DFT results

With r²SCAN, we obtain for Zr$_5$PdSb$_3$ (#193) an average volume per atom of 21.2 Å^3/atom.